First-principles data

Q: What does HSEsol give for the (100) surface of Rh2AgGa2 (space group P4/mbm) (10.6 Å film) (remark: doubtful: it includes the strain energy of another functional's geometry)?
A: The γ_surf is 1.94 J/m².